Simulation summary

| Crystal | Case | Functional | Bader charge of Li [e] | Shortest Li-C distance [Å] |
|---|---|---|---|---|
| one Li atom adsorbed on suspended graphene with an SW(55-77) defect | where the adatom comes to rest | r²SCAN+rVV10 | 0.92 | 2.18 |